Simulation summary

1. Ag3Pd2Sn (C2), at 2.5 GPa: HSE electronic DOS in a window of about ±0.2 eV centered on the Fermi energy 0.278 states/eV per atom